monoanion [WO2F(OH)2(H2O)]⁻ in water solution, octahedral, singlet; B3LYP-D4/C-PCM with 12 explicit outer waters; average tungsten–fluorine bond length 2.057 angstrom; average W=O bond length 1.764 angstrom; W–O(H) bond length (avg.) 1.929 angstrom; average tungsten–water bond length 2.400 angstrom; total number of HBs donated to the outer solvating waters 4; number of hydrogen bonds donated to the solute by outer-shell water molecules 6
aqueous [WOF2(OH)(H2O)2], octahedral, doublet; B3LYP-D4/C-PCM with 12 explicit outer waters; average tungsten–fluorine bond length 1.967 angstrom; average W=O bond length 1.734 angstrom; W–O(H) bond length (avg.) 1.960 angstrom; average tungsten–water bond length 2.194 angstrom; total number of HBs donated to the outer solvating waters 5; number of hydrogen bonds donated to the solute by outer-shell water molecules 4